crystal	symmetry	functional	shear modulus [GPa]	Young's modulus [GPa]
CoPdGe<sub>2</sub>	#26	r2SCAN	76	193
Y<sub>4</sub>GeSe<sub>3</sub>	#139	r2SCAN	50	125
2H-GdI<sub>2</sub>	-	r2SCAN+rVV10	12	31
Sc4InN3	P63/mmc	r2SCAN+rVV10	107	258
L11 AgSbTe<sub>2</sub>	-	r2SCAN+rVV10	21	56
LaMg<sub>2</sub>PN<sub>4</sub>	#121	r2SCAN	77	196
UTaC<sub>2</sub>	#166	r2SCAN	153	375
perovskite YVO<sub>3</sub>	#62	r2SCAN	92	239
FeCo5Ga2	I4/mmm	r2SCAN+rVV10	95	243
MoSi2-type Au<sub>2</sub>Al	-	r2SCAN	30	85
Ca<sub>2</sub>Pt<sub>2</sub>Pb	#43	r2SCAN	25	68
Al<sub>7</sub>VSi<sub>8</sub>O<sub>28</sub>	#1	r2SCAN	84	210